Computed values

ordered Hg<sub>0.5</sub>Zn<sub>0.5</sub>S [P3m1], -1.2% biaxial strain in the (0001) plane by DFT (PBEsol) => energy relative to the unstrained cell 2.295 meV/atom, mean in-plane stress, positive in tension -1.291 GPa
ordered CoGe<sub>0.25</sub>Si<sub>0.75</sub> [R3], -0.75% biaxial strain in the (0001) plane by GFN1-xTB (tight binding) => energy relative to the unstrained cell 1.032 meV/atom, mean in-plane stress, positive in tension -1.966 GPa
Bi4Te3SSe2 [Pm], -2% uniaxial strain along [001] by PBE+D3(BJ) => energy relative to the unstrained cell 1.249 meV/atom, uniaxial stress, positive in tension -0.652 GPa
Pb<sub>3</sub>SnSe<sub>4</sub> [P4/mmm], +0.8% uniaxial strain along [110] by PET-OMat-S (machine-learned potential) => energy relative to the unstrained cell 0.579 meV/atom, uniaxial stress, positive in tension 0.788 GPa
HfWO4 [Pc], +2.25% shear strain between [001] and [010] by PET-OMAD-S (machine-learned potential) => energy relative to the unstrained cell 1.234 meV/atom, shear stress 1.266 GPa
Pb<sub>6</sub>S<sub>3</sub>SeTe<sub>2</sub> [P2/m], +3% biaxial strain in the (001) plane, other dimensions held by PET-OMat-S (machine-learned potential) => energy relative to the unstrained cell 16.10 meV/atom, mean in-plane stress, positive in tension 2.614 GPa
wurtzite CdO [P63mc], +2% biaxial strain in the (11-20) plane by DFT (PBE) => energy relative to the unstrained cell 3.781 meV/atom, mean in-plane stress, positive in tension 1.857 GPa
Ga<sub>6</sub>AsN<sub>5</sub> [P31m], +2.4% biaxial strain in the (0001) plane, other dimensions held by DFT (PBEsol) => energy relative to the unstrained cell 16.23 meV/atom, mean in-plane stress, positive in tension 8.096 GPa